First-principles data

When Zr substituting for Rh at the Σ5 (310)[001] symmetric tilt grain boundary in RhAl with the CsCl structure (preferred segregation site, areal solute density 1/0.84 nm⁻²) is calculated with r2SCAN meta-GGA, the minimum Zr-Al distance from the solute is 2.80 Å, the minimum Zr-Rh distance from the solute is 2.81 Å and the zirconium solute atomic volume from Voronoi analysis is 17.1 Å^3.